First-principles data

Task: estimate the r²SCAN+rVV10+SOC result for ZrTaN$_3$(001) surface in Pnma, No. 62 (12.0 Å thick).
Answer: surface energy 3.34 J/m²

Q: What does DSH give for Sc$_5$AlN$_6$ in P$\bar{3}$m1, No. 164?
A: The calculated widest gap near the Fermi level is 1.325 eV and the calculated gap between filled and empty levels is 1.325 eV.

Task: estimate the HSE12s result for Cd substituting for Al in Sc2Pd3Al in P-3m1 (1 in 8).
Answer: density of states within about 0.4 eV of the Fermi level 0.439 states/eV per atom

Q: What does SevenNet-l3i5 (machine-learned potential) give for MnCo$_4$Ru in Amm2, No. 38?
A: The shear modulus (Hill average) is 89.72 GPa, the Young's modulus (Hill average) is 209.6 GPa, the highest zone-centre vibration of the computed cell is 302.1 cm⁻¹, the energy of mixing from MnRu5 and MnCo5 in the Amm2 structure is 48.52 meV/atom, the Poisson's ratio (Hill average) is 0.168 and the longitudinal speed of sound in a polycrystal is 4.848 km/s.

Task: estimate the MGGAC result for SrGeV$_2$O$_8$(100) surface in C2/m, No. 12 (12.6 Å thick).
Answer: ionization energy 6.84 eV

Q: What does DFT-LDA give for Ta$_2$Mo$_6$Se$_{15}$Cl in Cm, No. 8?
A: The density of states within about 0.4 eV of the Fermi level is 0.373 states/eV per atom.

Q: What does optB88-vdW give for platinum substituting for aluminum (next to 6 Al and 8 Ru) in Ru$_2$Al$_3$ in I4/mmm, No. 139 (16.7% Pt doping)?
A: The density of states within about 0.4 eV of the Fermi level is 0.432 states/eV per atom.

Task: estimate the PET-OMAD-S (machine-learned potential) result for a neutral vacancy on the aluminum sublattice (site 2 of 3) in In$_3$GaAl$_3$As$_7$ in Imm2, No. 44 (28-atom supercell, referenced to the pure elements).
Answer: formation energy 3.59 eV

Task: estimate the AM05 result for V$_5$RhPt$_4$(110) surface in P4/mmm, No. 123 (7.6 Å thick) (remark: doubtful: it includes the strain energy of another functional's geometry).
Answer: surface energy 3.16 J/m²

Q: What does PET-MAD-S 1.6 (machine-learned potential) give for Ga$_3$Al$_2$P$_4$Sb in Imm2, No. 44?
A: The volume is 21.9 Å³ per atom.

Q: What does r²SCAN+SOC give for VPtGa(110) surface in I4mm, No. 107 (9.8 Å thick)?
A: The surface energy is 1.84 J/m².

Task: estimate the r2SCAN meta-GGA result for Sr$_2$Sn$_3$O$_8$(110) surface in C2/m, No. 12 (5.6 Å thick).
Answer: surface energy 1.09 J/m²

Q: What does r2SCAN meta-GGA give for IrRhCo$_2$(100) surface in I$\bar{4}$m2, No. 119 (7.2 Å thick)?
A: The mean distance to the nearest neighbour is 2.534 Å, the distance between the film's outermost nuclei is 5.536 Å and the shortest distance between two atoms is 2.517 Å.

Task: estimate the r2SCAN meta-GGA result for Hf$_2$S$_3$(010) surface in C2/m, No. 12 (21.2 Å thick).
Answer: mean distance to the nearest neighbour 2.493 Å, distance between the film's outermost nuclei 19.84 Å and shortest distance between two atoms 2.419 Å

Q: What does r2SCAN meta-GGA give for MnCoO4 in Imma?
A: The lattice constant a is 5.575 Å, the lattice constant b is 5.715 Å and the lattice constant c is 7.871 Å.

Q: What does HSEsol+SOC give for Sc2PSb in C2/m?
A: The calculated band gap is 0.00 eV.

Task: estimate the r2SCAN meta-GGA result for rhodium substituting for germanium in L12 Ni$_3$Ge (substituted fraction x = 1/8).
Answer: lattice constant a 3.539 Å, mean distance from the doped site to its 12 nearest neighbours 2.521 Å and change in volume per atom 0.514 %

Q: What does mBEEF give for KIrS2 in R-3m?
A: The hole mass (harmonic mean over directions) is 0.932 m_e.

Task: estimate the HSE06 hybrid DFT result for a neutral Si vacancy (site 2 of 2) in a sheet of SiAs2 (48-atom cell, As-rich).
Answer: formation energy 2.04 eV

Task: estimate the HSE06 hybrid DFT result for NbAu$_2$(11$\bar{2}$0) surface in P6/mmm, No. 191 (4.6 Å thick).
Answer: calculated band gap 0.00 eV

Q: What does r2SCAN meta-GGA give for In substituting for Pb in Ag5Pb2O6 in P-31m (1 in 4)?
A: The lattice constant a is 5.904 Å, the lattice constant c is 6.432 Å, the mean distance from the doped site to its 6 nearest neighbours is 2.194 Å and the change in volume per atom is -2.330 %.

Q: What does DFT-LDA give for a thin (11$\bar{2}$0)-oriented layer of NaTiS$_2$ (sodium titanium disulfide) (roughly 10 angstroms thick)?
A: The work function is 3.87 eV.

Q: What does PBEsol+DMFT give for HfZrVS$_6$ in R3, No. 146?
A: The largest lasting moment of a d shell in the paramagnet is 1.069 μB and the largest instantaneous moment of a d shell is 1.905 μB.

Q: What does HSE06 hybrid DFT give for the (110) surface of NiAs-type IrSn in P63/mmc (10.4 Å film) (remark: doubtful: it includes the strain energy of another functional's geometry)?
A: The surface energy is 1.33 J/m².